First-principles data

compound	case	functional	remark	result
a-SiO2 with a surface OH coverage of 4.1 per nm²	reaction O-H* + Hf(MeCp)2Me(OMe) → O-Hf(MeCp)2Me* + MeOH (Hf(MeCp)2Me(OMe) = methoxo(methyl)bis(methylcyclopentadienyl)hafnium) at a full inhibitor layer of bis(dimethylamino)dimethylsilane (bound by SiMe2(NMe2)2 + H* → SiC4H12N* + C2H7N; 2.1 per nm²), in-plane cell area 1.45 nm²	optB88-vdW//r2SCAN+rVV10	not checked against measurements; one patch of a glass that a learned potential made; the slab has a lower form	saddle-point energy relative to the isolated reactants 0.31 eV; barrier height measured from the adsorbed state 1.59 eV; change in transition-state energy on inhibition, inhibited minus uninhibited, most favourable site on each surface 1.47 eV; reaction energy to the adsorbed products, relative to the separated reactants 0.31 eV; ΔEr for non-interacting reactants going to non-interacting products 0.65 eV
clean Ru(0001)	reaction Hf(NO3)4 → Hf(NO3)4* (between the inhibitors) at a full inhibitor layer of (dimethylamino)trimethylsilane (bound by SiMe3(NMe2) → SiC5H14N* + ½ H2; 1.9 per nm²), in-plane cell area 1.57 nm²	optB88-vdW//r2SCAN+rVV10	not checked against measurements; the inhibitors move aside, over an unknown barrier; the top may be a constrained point on the way into the layer	saddle-point energy relative to the isolated reactants -1.56 eV
clean W(110)	reaction HfCp(NMe2)3 → Hf(C5H5)(NMe2)2* + NMe2* (HfCp(NMe2)3 = (cyclopentadienyl)tris(dimethylamido)hafnium) at a full inhibitor layer of butylphosphonic acid (bound by BuPO3H2 → PC4H10O3* + ½ H2; 5.4 per nm²), in-plane cell area 1.48 nm²	optB88-vdW//r2SCAN+rVV10	not checked against measurements; a surface atom is drawn up, over an unknown barrier; from a constrained structure, not a true saddle	saddle-point energy relative to the isolated reactants 8.83 eV; barrier height measured from the adsorbed state 9.74 eV; change in transition-state energy on inhibition, inhibited minus uninhibited, most favourable site on each surface 11.06 eV
a-Al2O3 with a surface OH coverage of 7.2 per nm²	reaction O-H* + Hf(NMe2)4 → O-Hf(NMe2)3* + HNMe2 (Hf(NMe2)4 = tetrakis(dimethylamido)hafnium) at a full inhibitor layer of butylphosphonic acid (bound by BuPO3H2 + OH* → PC4H10O3* + H2O; 5.4 per nm²), less one molecule per cell,, in-plane cell area 1.11 nm²	ωB97M-V//r2SCAN+rVV10	not checked against measurements; from a constrained structure, not a true saddle; one patch of a glass that a learned potential made; the reference layer relaxed to a lower form; the slab has a lower form	saddle-point energy relative to the isolated reactants 4.32 eV; barrier height measured from the adsorbed state 5.38 eV
amorphous Si3N4 with 4.3 NH2 and 4.3 NH per nm²	reaction Mo(CO)6 → Mo(CO)5* + CO at a full inhibitor layer of butanoic acid (bound by nPrCOOH + NH2* → C4H7O2* + NH3; 4.3 per nm²), 1.16 nm² cell	optB88-vdW//r2SCAN+rVV10	not checked against measurements; its edge-sharing tetrahedra may be unusually reactive; one patch of a glass that a learned potential made; the slab has a lower form	saddle-point energy relative to the isolated reactants 1.79 eV; barrier height measured from the adsorbed state 2.46 eV; change in transition-state energy on inhibition, inhibited minus uninhibited, most favourable site on each surface 1.36 eV; reaction energy to the adsorbed products, relative to the separated reactants 1.78 eV; ΔEr for non-interacting reactants going to non-interacting products 1.54 eV